Formula	Case	Functional	Remark	Isotropic ⁷³Ge hyperfine coupling a [MHz]	Axial ⁷³Ge hyperfine coupling b (A∥ = a + 2b) [MHz]
Ge	interstitial vanadium, at the measured lattice, charge +2, spin 3/2, about Td symmetry, nucleus: Ge with 4 Ge at 2.44 to 2.45 Å, 6.19 Å from the atom with the most spin, mean of 12 alike	r2SCAN on HSE06 geometries	the isotropic part lacks core polarization	-0.76	-0.03
alpha-quartz GeO2	aluminum–fluorine defect pair (Al_Ge–F_O), charge -1, spin 1/2, about C1 symmetry, nucleus: Ge with 3 O at 1.79 Å, with the most spin	DD-PBE0 on HSE06 geometries	this charge is never the stable one; the isotropic part lacks core polarization	-889	-18.1